Calculated properties

(101̄0) SnB₂O₃F₂ surface [P31m, trigonal], a half-occupied layer of SnO termination above BF, from the bulk band edges
functional: DFT-r2SCAN
valence band maximum below the vacuum level: 6.69 eV

(010) Ba(PF₆)F surface [P1̄, triclinic], F termination above F and Ba, from the bulk band edges
functional: DFT-r2SCAN
valence band maximum below the vacuum level: 8.24 eV

(0001) SrCaCu₂As₂ surface [P3̄m1, trigonal], a half-occupied layer of Sr termination above CuAs, from the bulk band edges
functional: DFT-r2SCAN
remark: The ionisation energy lies outside the usual range, so it may be wrong
valence band maximum below the vacuum level: 1.76 eV

Cu3V2O9(O2) [C2/m], (001) surface, ending in half a plane of O over O, 3 Cu, O, O, 2 O, V and O, from the bulk band edges
functional: DFT-HSE06
valence band maximum below the vacuum level: 7.46 eV

(110) CdZnO₂ surface [Pna2₁, orthorhombic], O termination above Zn, from the bulk band edges
functional: DFT-HSE06
valence band maximum below the vacuum level: 6.75 eV

(101̄2) CdZnSeS surface [P3m1, trigonal], a half-occupied layer of S termination above Cd, from the bulk band edges
functional: DFT-r2SCAN
valence band maximum below the vacuum level: 6.77 eV

(112̄0) KZnBe₃F₉ surface [P6̄c2, hexagonal], a half-occupied layer of Be₂F₄ termination above F, from the bulk band edges
functional: DFT-HSE06
valence band maximum below the vacuum level: 10.86 eV

(001) Ba₂CaPd₃O₆ surface [Fmmm, orthorhombic], a half-occupied layer of Ba termination above 2 O, from the bulk band edges
functional: DFT-HSE06
valence band maximum below the vacuum level: 2.93 eV